Crystal  System  Theory  Mean distance from S to 3 Ga neighbours (for the defect's S) [Å]
wurtzite gallium mononitride  substitutional sulfur on the nitrogen site next to a vacancy on the gallium sublattice, defect charge -1, near-Cs geometry, strictly C1  HSE06 at r2SCAN's lattice  2.260